DFT results

| Compound | Case | Method | Remark | Result |
|---|---|---|---|---|
| bare Pt(111) | one impact of a neutral 4 eV Xe atom, incident at 45° from the normal, on a line that passes 1.37 Å from Pt at the top and 0.74 Å from Pt at the top, slab at 0 K, depths below the host's highest atom, negative above it | r2SCAN molecular dynamics | one trajectory, not a mean | ΔE_pot at 1.3 fs -0.06 eV; ΔE_pot at 27.2 fs -0.09 eV; ΔE_pot at 53.7 fs -0.11 eV; ΔE_pot at 80.2 fs -0.03 eV; ΔE_pot at 107.3 fs 0.27 eV; ΔE_pot at 136.3 fs 1.44 eV |
| bare (111) face of Cu | one impact of a neutral 35 eV Ar atom, θi = 0° from the normal, aim point 0.1 Å off the topmost Cu, impact parameter b = 0.10 Å (top Cu) and 1.36 Å (Cu, 2.1 Å deep), T_slab = 0 K, depth = 0 at the topmost host atom, positive downward | r2SCAN molecular dynamics | one trajectory, not a mean | ΔE_pot at 38.2 fs 12.36 eV; ΔE_pot at 54.9 fs 8.34 eV; ΔE_pot at 69.2 fs 15.82 eV; ΔE_pot at 83.9 fs 14.63 eV; ΔE_pot at 98.6 fs 18.26 eV; ΔE_pot at 139.7 fs 17.65 eV |
| clean Si(100)-p(2×2) (buckled dimers) + 1.7 HCl/nm² | recoil ejection of Cl from the surface, single trajectory, topmost Cl bonded to 1 surface Si atom and given 5.04 eV of kinetic energy along the outward normal, 1.18 nm² supercell, T = 0 K | r2SCAN molecular dynamics | - | ΔE_pot at 10.16 fs 0.90 eV; ΔE_pot at 22.47 fs 2.07 eV; ΔE_pot at 35.67 fs 2.96 eV; ΔE_pot at 55.47 fs 3.76 eV; ΔE_pot at 77.47 fs 4.03 eV |
| clean (100) surface of Si0.5Ge0.5 with a p(2×2) arrangement of buckled dimers | one impact of a neutral 25 eV Ar atom, incident along the normal, aimed at a point 0.1 Å from the highest atom, which is Ge, on a line that passes 0.09 Å from Ge at the top and 1.84 Å from Ge 1.7 Å below the top, slab at 0 K, depths below the host's highest atom, negative above it | r2SCAN molecular dynamics | one trajectory, not a mean | ΔE_pot at 54.6 fs 2.32 eV; ΔE_pot at 96.2 fs 10.64 eV; ΔE_pot at 515.4 fs 10.17 eV |